First-principles data

compound; system; functional; minimum Ni–Ru separation [angstrom]; net Bader charge of the Ni solute atom [e]; GB expansion along the plane normal, referenced to the clean GB [angstrom]
Ni at the (20-21)[1-210] symmetric tilt boundary in hexagonal close-packed Ru; substituting for Ru, 1.39 solute atoms per nm²; r2SCAN; 2.36; -0.03; -0.03